First-principles data

Task: estimate the DFT-r2SCAN result for an O atom (bonded to 2 Ga and 1 Zn; 3.18 Å from the defect) at an O vacancy with one H 4.0 Å away (charge -1; as H on metal; the missing O was bonded to 1 In, 1 Ga and 1 Zn; the metals nearest to the vacant site are Ga at 1.4 Å, In at 1.7 Å, Zn at 2.2 Å, Zn at 3.3 Å and In at 3.5 Å) in InGaZnO4 in the amorphous phase (remark: not checked against measurements; a learned potential made the glass; metals trap two of the electrons, and in HSE06 such forms are almost never as stable as charge +1; without the cell's charged background, about 0.2 eV higher per unit of positive charge; with the core hole its sign may differ).
Answer: initial-state O 1s core-level binding energy shift relative to the O average in the defect-free film -0.78 eV and ΔEB(O 1s, initial state) with respect to the same site in the defect-free cell 0.02 eV

Q: What does DFT-r2SCAN give for an O atom (bonded to 1 In and 2 Ga; 2.95 Å from the defect) at interstitial H (charge -1; as H on metal; nearest metals In at 1.7 Å, Ga at 2.3 Å, Ga at 2.7 Å, Ga at 2.9 Å and Ga at 3.0 Å) in In-Ga-O in the amorphous phase (In:Ga at. ratio 1:5) (remark: not checked against measurements; a learned potential made the glass; usually not the lowest form at this charge; includes a lasting rearrangement of the glass; without the cell's charged background, about 0.2 eV higher per unit of positive charge; with the core hole its sign may differ)?
A: The initial-state O 1s core-level binding energy shift relative to the O average in the defect-free film is -0.42 eV and the ΔEB(O 1s, initial state) with respect to the same site in the defect-free cell is 0.02 eV.

Task: estimate the DFT-r2SCAN result for an O atom (bonded to 1 Ga and 3 Zn; 3.99 Å from the defect) at interstitial H (charge +1; as a hydroxyl; nearest metals Zn at 2.4 Å, Ga at 2.4 Å, Zn at 2.4 Å, Ga at 2.6 Å and Zn at 3.0 Å) in Ga-Zn-O in the amorphous phase (Ga:Zn at. ratio 1:1) (remark: not checked against measurements; a learned potential made the glass; without the cell's charged background, about 0.2 eV higher per unit of positive charge; with the core hole its sign may differ).
Answer: initial-state O 1s core-level binding energy shift relative to the O average in the defect-free film 0.61 eV and ΔEB(O 1s, initial state) with respect to the same site in the defect-free cell 0.15 eV

Q: What does DFT-r2SCAN give for an O atom (bonded to 1 Ga and 2 Zn; 2.39 Å from the defect) at interstitial H (charge -1; as H on metal; nearest metals Ga at 1.7 Å, Ga at 1.8 Å, Zn at 2.7 Å, Zn at 3.0 Å and Ga at 3.1 Å) in Ga-Zn-O in the amorphous phase (Ga:Zn at. ratio 2:1) (remark: not checked against measurements; a learned potential made the glass; usually not the lowest form at this charge; without the cell's charged background, about 0.2 eV higher per unit of positive charge; with the core hole its sign may differ)?
A: The initial-state O 1s core-level binding energy shift relative to the O average in the defect-free film is -0.63 eV and the ΔEB(O 1s, initial state) with respect to the same site in the defect-free cell is -0.48 eV.

Task: estimate the DFT-r2SCAN result for an O atom (bonded to 2 Ga and 1 Zn; 3.53 Å from the defect) at interstitial H (charge -1; as H on metal; nearest metals Ga at 1.6 Å, Ga at 2.3 Å, Ga at 2.8 Å, Ga at 2.9 Å and Zn at 3.0 Å) in Ga-Zn-O in the amorphous phase (Ga:Zn at. ratio 5:1) (remark: not checked against measurements; a learned potential made the glass; usually not the lowest form at this charge; without the cell's charged background, about 0.2 eV higher per unit of positive charge; with the core hole its sign may differ).
Answer: initial-state O 1s core-level binding energy shift relative to the O average in the defect-free film 0.15 eV and ΔEB(O 1s, initial state) with respect to the same site in the defect-free cell -0.04 eV

Q: What does DFT-r2SCAN give for an O atom (bonded to 1 In, 2 Ga and 1 Zn; to 2 Ga and 1 Zn without the defect; 3.52 Å from the defect) at an O vacancy holding two H (charge +2; as one H on metal and a hydroxyl; the missing O was bonded to 2 Ga and 1 Zn; nearest metals Ga at 1.8 Å, Ga at 1.9 Å, Zn at 2.6 Å, Ga at 2.9 Å and Ga at 3.7 Å) in amorphous 1:4:1 indium-gallium-zinc oxide (remark: not checked against measurements; a learned potential made the glass; without the cell's charged background, about 0.2 eV higher per unit of positive charge; with the core hole its sign may differ)?
A: The initial-state O 1s core-level binding energy shift relative to the O average in the defect-free film is 0.49 eV and the ΔEB(O 1s, initial state) with respect to the same site in the defect-free cell is 0.07 eV.

Q: What does DFT-r2SCAN give for an O atom (bonded to 1 In and 2 Ga; 3.26 Å from the defect) at an O vacancy (charge 0; the missing O was bonded to 2 In and 2 Ga; nearest metals Ga at 1.6 Å, In at 1.8 Å, In at 2.5 Å, Ga at 2.8 Å and Zn at 2.9 Å) in amorphous 2:3:1 indium-gallium-zinc oxide (remark: not checked against measurements; a learned potential made the glass; with the core hole its sign may differ)?
A: The initial-state O 1s core-level binding energy shift relative to the O average in the defect-free film is 0.23 eV and the ΔEB(O 1s, initial state) with respect to the same site in the defect-free cell is 0.22 eV.

Task: estimate the DFT-r2SCAN result for an O atom (of a hydroxyl; neighbours Ga at 1.88 Å (which has 4 O), Ga at 1.91 Å (5 O); H at 0.984 Å; 0.98 Å from the defect) at interstitial H (charge +1; as a hydroxyl; nearest metals Ga at 2.6 Å, Ga at 2.6 Å, Ga at 2.7 Å, Ga at 3.1 Å and In at 3.3 Å) in amorphous In-Ga oxide (In:Ga = 1:2) (remark: not checked against measurements; a learned potential made the glass; includes a lasting rearrangement of the glass; without the cell's charged background, about 0.2 eV higher per unit of positive charge; with the core hole its sign may differ).
Answer: initial-state O 1s core-level binding energy shift relative to the O average in the defect-free film 0.79 eV and ΔEB(O 1s, initial state) with respect to the same site in the defect-free cell 0.75 eV